Calculated properties

Q: What does HSE06 give for C<sub>16</sub>H<sub>22</sub>Br<sub>2</sub>N<sub>2</sub> (No. 2)?
A: The theoretical E<sub>g</sub> (direct) is 3.51 eV and the theoretical E<sub>g</sub> (with SOC) is 3.37 eV.

Q: What does HSE06 give for RbLa<sub>2</sub>AgS<sub>4</sub> (No. 63)?
A: The theoretical E<sub>g</sub> (direct) is 2.46 eV and the theoretical E<sub>g</sub> (with SOC) is 2.37 eV.

Q: What does HSE06 give for C<sub>18</sub>H<sub>18</sub>O<sub>4</sub>S<sub>2</sub> (No. 5)?
A: The theoretical E<sub>g</sub> (direct) is 3.57 eV and the theoretical E<sub>g</sub> (with SOC) is 3.41 eV.

Task: estimate the HSE06 result for Sc3AuC2 (P63/mmc).
Answer: theoretical E<sub>g</sub> (direct) 0.33 eV, theoretical E<sub>g</sub> (with SOC) 0.13 eV and theoretical minimum vertical band gap in the presence of SOC 0.23 eV